rev-vdW-DF2 run on the reaction Hf(N(CH3)2)2(Cp)* → Hf(N(CH3)2)(Cp)* + N(CH3)2* on Hf/N-terminated HfN(100) finished: TS Hf···N distance (bond cleavage) = 3.63 Å, TS imaginary mode frequency with a frozen slab (absolute value) = 167 cm⁻¹, net atomic Bader charges summed over the adsorbate in the transition state = -0.70 e, ZPVE correction to the forward barrier height = -0.07 eV